ordered Mg0.2Hg0.8Te (Cm, No. 8), point defect Al_Hg (site 3 of 4), 1 in 12 / DFT (r2SCAN) (remark: doubtful) / substitution energy E_sub: -0.3 eV